Calculated properties

When orthorhombic Pb$_4$Mn (No. 69) (-2% biaxial strain in the (001) plane) is calculated with CHGNet 0.3.0 (machine-learned potential) (remark: not the ground state), the E(ε) − E(0) is 3.414 meV per atom and the avg. in-plane stress (+ = tension) is -0.980 GPa.
When monoclinic ordered Sn$_{0.5}$Ge$_{0.5}$Se (No. 12) (-2% uniaxial strain along [0001]) is calculated with PET-MAD-S 1.6 (machine-learned potential), the E(ε) − E(0) is 1.589 meV per atom and the axial stress under uniaxial loading (tensile positive) is -1.015 GPa.